First-principles data

Crystal; System; Method; Remark; Result
a-GaZnO (Ga:Zn = 5:1); "O atom (bonded to 1 Ga and 2 Zn; to 2 Ga and 2 Zn without the defect; 2.48 Å from the defect) at an O vacancy holding one H (charge +1; as H on metal; the missing O was bonded to 2 Ga and 1 Zn; nearest metals Ga at 1.8 Å, Ga at 2.2 Å, Zn at 2.4 Å, Ga at 2.9 Å and Ga at 3.1 Å)"; DFT (r2SCAN); "such values missed their lab check; a learned potential made the glass"; "C_Q(¹⁷O) 3.68 MHz; EFG asymmetry parameter η 0.38"
a-GaZnO (Ga:Zn = 1:1); O atom (bonded to 1 Ga and 2 Zn at 1.81 to 1.95 Å), pristine structure from quench run 5; LAK on r2SCAN geometries; "such values missed their lab check; a learned potential made the glass"; C_Q(¹⁷O) 4.50 MHz